Computed values

GaBAs<sub>2</sub> in Cm / HSE06@PBE / calculated band gap 0.92 eV
In<sub>3</sub>AlN<sub>2</sub>P<sub>2</sub> in Pmm2 / r2SCAN meta-GGA / V/N 18.7 Å³/atom
Pb<sub>2</sub>SnHg<sub>2</sub>S<sub>5</sub> in R3m / SevenNet-l3i5 (machine-learned potential) / V/N 24.5 Å³/atom
AuZrPO<sub>5</sub> in C2/c / r2SCAN meta-GGA / average electron effective mass 0.73 m0
Cd<sub>2</sub>Sn<sub>2</sub>AsSb<sub>3</sub> in C2, -0.75% biaxial strain parallel to (100) / PET-MAD-S 1.6 (machine-learned potential) / V/N 32.9 Å³/atom
HfZr<sub>3</sub>Ni<sub>2</sub>Ge<sub>2</sub>Si<sub>2</sub> in Cm, at 5 GPa / WC / DOS within ~0.2 eV of E<sub>F</sub> 0.570 states/eV per atom
Cs<sub>2</sub>TiBr<sub>4</sub>I<sub>2</sub> in Immm / M08-HX / calculated E<sub>g</sub>^dir 5.131 eV
Sn4SiS4Se6 in P3m1 / r2SCAN+D3(BJ) / V/N 23.9 Å³/atom
TiRe<sub>2</sub>S<sub>4</sub>Se<sub>2</sub> in P3m1, at 1 GPa / vdW-DF3-opt2 / DOS within ~0.2 eV of E<sub>F</sub> 0.611 states/eV per atom
AgLi<sub>2</sub>IrH<sub>6</sub> in P-3m1 / SG4 / average electron effective mass 0.49 m0
RhSi<sub>4</sub>O<sub>10</sub> in P4/ncc / rVV10 / hole effective mass (harmonic mean over directions) 3.012 m0 / largest atomic spin magnetic moment 1.481 μB
Sb<sub>2</sub>S<sub>2</sub>Se in R3m / HSE06+D3(BJ) / average electron effective mass 0.30 m0